Simulation summary

GGA-PBEsol gives the band of the umbrella of CH3 bonded to Si (3 modes per cell) at the reacting site before the step O-SiMe3* + Al2Me6 → O-Al2Me5* + SiMe4 (earlier: SiMe3(NMe2) binds at O-H and loses NMe2 as HNMe2) on OH-terminated α-Al2O3(0001) with 15.3 bridging OH nm⁻² (cell covering 1.4 square nanometres) (remark: such values missed their lab check in r2SCAN+rVV10) a harmonic wavenumber (intensity-weighted mean) of 1187 cm-1.
rev-vdW-DF2 gives the band of the rock of CH3 bonded to C (mixed with the twist of CH2 bonded to C and Zn; the higher in wavenumber of 2 such; one mode per cell) at the reacting site before the step O-H* + O-ZnEt* → (O)2Zn* + C2H6 (earlier: ZnEt2 binds at O-H and loses Et as C2H6) on amorphous InGaZnO4 with 6.9 OH per nm² (1.2 nm² cell) (remark: such values missed their lab check in r2SCAN+rVV10; one small patch, and a learned potential made the glass) a harmonic wavenumber of 1214 cm-1.
rev-vdW-DF2 gives the band of the rock of CH3 bonded to N (mixed with the antisymmetric N-C stretch of CH3 bonded to N; the 3rd highest in wavenumber of 3 such; 6 modes per cell) at the reacting site after the step O-H* + Hf(NMe2)4 → O-Hf(NMe2)3* + HNMe2 on Ge(100)-(2×1), with one OH and one H on each dimer, and every OH on the same side of the row (1.3 nm² cell) (remark: the product may have lower forms) a harmonic wavenumber (intensity-weighted mean) of 1048 cm-1.
r2SCAN+rVV10 gives the band of the Si-O stretch of OH bonded to Si (4 modes per cell) at the reacting site before the step O-H* + Hf(NMe2)4 → O-Hf(NMe2)3* + HNMe2 on β-Si3N4(0001) with OH and NH coverages of 6.0 and 6.0 nm⁻² (cell covering 1.5 square nanometres) (remark: such values missed their lab check in r2SCAN+rVV10) a harmonic wavenumber (intensity-weighted mean) of 920 cm-1 and a harmonic wavenumber with D in place of H of 919 cm-1.
HSE06 gives the H-Cl pair (H_i–Cl_Se) in 2H-tungsten diselenide (2H polytype, at the measured lattice, charge -1, Cs symmetry, local vibrational mode: the highest of 3) a harmonic wavenumber of 1357 cm-1.
GGA-PBEsol gives the band of the Hf-O stretch of O bonded to two Hf (one mode per cell) at the reacting site after the step O-H* + O-HfCl3* → (O)2HfCl2* + HCl (earlier: HfCl4 binds at O-H and loses Cl as HCl) on hydroxyl-terminated monoclinic HfO2(-111) with 2.3 terminal and 2.3 bridged OH per nm² (cell covering 1.3 square nanometres) (remark: such values missed their lab check in r2SCAN+rVV10; the product may have lower forms; less sure, as it couples to atoms that were held) a harmonic wavenumber of 435 cm-1.
PBEsol at r2SCAN's lattice gives the O-C pair (O_i–C_i) in 4H-silicon carbide (4H polytype, charge -2, C1 symmetry, local vibrational mode: the 3rd highest of 4 found about its light atoms, mainly a stretch of C-O) (remark: may lie within the host's longitudinal optical band) a harmonic wavenumber of 1005 cm-1.
HSE06 at r2SCAN's lattice gives the H-Be pair (H_i–Be_Al) in zinc-blende aluminum arsenide in F-43m (charge 0, C3v symmetry, local vibrational mode: the 3rd highest of 5, a bend or wag of H across its bonds to As and Be, 2-fold degenerate) (remark: may lie within the host's longitudinal optical band) a harmonic wavenumber (64-site cell, one k-point) of 428 cm-1.
rev-vdW-DF2 predicts that the band of the antisymmetric deformation of CH3 bonded to Al (2 modes per cell) at the reacting site before the step AlMe2* → AlMe* + Me* (earlier: AlMe3 monomer dissociates at its bond to Me) on bare Ru(0001) (1.0 nm² cell) (remark: such values missed their lab check in r2SCAN+rVV10; one Me had left the Al atom beforehand, which the equation doesn't show; other bonds also changed, which the equation doesn't show) has a harmonic wavenumber (intensity-weighted mean) of 1388 cm-1.
r2SCAN+rVV10 predicts that the band of the bend of OH bonded to Si (mixed with the Si-O stretch of OH bonded to Si; the higher in wavenumber of 2 such; 2 modes per cell) at the reacting site after the step Zn-O-H* + HfCl4 → Zn-O-HfCl3* + HCl (earlier: ZnMe2 binds at O-H and loses Me as CH4, then H2O replaces the grafted group's Me with OH, releasing CH4) on α-cristobalite SiO2(101) surface with 4.9 single silanol groups per nm² (cell covering 1.6 square nanometres) (remark: such values missed their lab check in r2SCAN+rVV10; the product may have lower forms) has a harmonic wavenumber (intensity-weighted mean) of 972 cm-1.
r²SCAN predicts that the H-vacancy pair (H_i–V_Ca) in fluorite calcium fluoride (charge -1, C2v symmetry, local vibrational mode: the 3rd highest of 4, a bend or wag of H across its bonds to F and F) has a harmonic wavenumber of 1198 cm-1, a harmonic wavenumber (72-site cell, one k-point) of 1198 cm-1 and a harmonic wavenumber (D in place of the defect's H) of 863 cm-1.
r²SCAN predicts that the vacancy-Al pair (VGa–AlGa) in wurtzite gallium nitride in P6_3mc (charge -2, C1 symmetry, further mode above the host's phonon bands: the 3rd highest of 4, largest on an N with 3 Ga as neighbours) has a harmonic wavenumber of 768 cm-1.
RPBE at r2SCAN's lattice predicts that the Ti-B pair (TiMg–BMg) in MgO (magnesium oxide) in Fm-3m (charge +3, Cs symmetry, local vibrational mode: the 3rd highest of 4, mostly of atoms other than the defect's B) (remark: its lab check passed, but had no case like this) has a harmonic wavenumber of 844 cm-1.
rev-vdW-DF2 predicts that the band of the Si-H stretch of SiH bonded to three Si (one mode per cell) at the reacting site before the step N-H* + Hf(NEtMe)4 → N-Hf(NEtMe)3* + HNEtMe on Si(100)-(2×1):H,NH2 (one of each per dimer, NH2 at the same end of every dimer in a row) (cell covering 1.2 square nanometres) has a harmonic wavenumber of 2047 cm-1.
RPBE at r2SCAN's lattice gives the vacancy-Si pair (VGa–SiGa) in zinc-blende gallium arsenide (charge -2, Cs symmetry, local vibrational mode: the 3rd highest of 3) a harmonic wavenumber (64-site cell, one k-point) of 350 cm-1.
rev-vdW-DF2 predicts that the band of the S-H stretch of hydrogen-bonded SH2 bonded to Zn (the lower in wavenumber of 2 such; one mode per cell) at the reacting site before the step S-H* + MoO2Cl2 → S-MoO2Cl* + HCl on zinc-blende ZnS(110), with one H2S for each top Zn, a third of them split into SH and H (1.2 nm² cell) has a harmonic wavenumber of 2106 cm-1.
PBEsol at r2SCAN's lattice predicts that the Sb-B pair (SbSi–BGe) in zinc-blende Si0.5Ge0.5 (an ordered alloy, charge 0, C3v symmetry, local vibrational mode: the highest of 3, 2-fold degenerate) has a harmonic wavenumber (64-site cell, one k-point) of 634 cm-1.
PBEsol at r2SCAN's lattice gives interstitial P in zinc-blende InP in F-43m (charge -1, C2 symmetry, local vibrational mode: the 3rd highest of 4 found about its light atoms, in a phonon gap) (remark: its lab check passed, but had no case like this; may depend on the cell's size and k-points) a harmonic wavenumber of 256 cm-1.
r²SCAN predicts that C on O's site next to Hf on Zr's site in monoclinic ZrO2 in P21/c (charge +4, at a 3-fold site of O, C1 symmetry, local vibrational mode: the 3rd highest of 3) (remark: its lab check passed, but had no case like this; the structure may be metastable in r2SCAN; may lie within the host's longitudinal optical band) has a harmonic wavenumber of 853 cm-1 and a harmonic wavenumber (¹³C in place of ¹²C at the defect's C) of 848 cm-1.
rev-vdW-DF2 gives the band of the antisymmetric Mo-N stretch of N bonded to C and three Mo (the higher in wavenumber of 2 such; one mode per cell) at the reacting site after the step NMe2* → NMe* + CH3* (earlier: NMe2 is adsorbed alone) on bare Mo(110) (1.1 nm² cell) (remark: such values missed their lab check in r2SCAN+rVV10; the product may have lower forms) a harmonic wavenumber of 389 cm-1.